Computed values

| compound | space group | system | method | remark | result |
|---|---|---|---|---|---|
| Cu | Fm-3m | solute Bi on the (100) surface, unreconstructed, with the step along [011], on the vicinal (9 -1 1) surface with terraces 11.4 Å wide, one Bi per 7.6 Å of step | PBEsol | the same calculation in r2SCAN+rVV10 missed its lab check | energetic preference for the best step site over the best terrace site (positive for accumulation at steps) 0.16 eV; change in step line energy upon Bi segregation from the terrace to the step edge -22 meV/Å; log10 enrichment factor of the preferred step site over the preferred terrace site from dilute-limit Boltzmann statistics at 25 °C 2.8; log10 enrichment factor of the preferred step site over the preferred terrace site from dilute-limit Boltzmann statistics at 200 °C 1.7; log10 enrichment factor of the preferred step site over the preferred terrace site from dilute-limit Boltzmann statistics at 400 °C 1.2 |
| Mo | Im-3m | solute Pd on the (110) surface, unreconstructed, with the step along [1-11], on the vicinal (5 4 -1) surface with terraces 11.5 Å wide, one Pd per 8.1 Å of step | RPBE on rescaled PBEsol geometries | the same calculation in r2SCAN+rVV10 missed its lab check | energetic preference for the best step site over the best terrace site (positive for accumulation at steps) 0.26 eV; change in step line energy upon Pd segregation from the terrace to the step edge -32 meV/Å; log10 enrichment factor of the preferred step site over the preferred terrace site from dilute-limit Boltzmann statistics at 25 °C 4.4; log10 enrichment factor of the preferred step site over the preferred terrace site from dilute-limit Boltzmann statistics at 200 °C 2.8; log10 enrichment factor of the preferred step site over the preferred terrace site from dilute-limit Boltzmann statistics at 400 °C 2.0 |